Calculated properties

Cu2CdSiSe4 (I-42m), on the lattice of Cu2CdGeSe4 by r²SCAN → median optical transition energy E_med 4.374 eV
ordered Zn0.5Cd0.5S0.5Se0.25Te0.25 (C2) by r²SCAN → median optical transition energy E_med 5.591 eV
Al3B3N3SbP2 (P31m), +1.5% biaxial strain in the (0001) plane by r²SCAN → median optical transition energy E_med 5.785 eV, energy difference ΔE with respect to the unstrained lattice 6.734 meV atom⁻¹, average in-plane stress (tensile positive) 5.800 GPa
Al5P2As3 (I-4m2) by GGA-PBEsol → median optical transition energy E_med 4.445 eV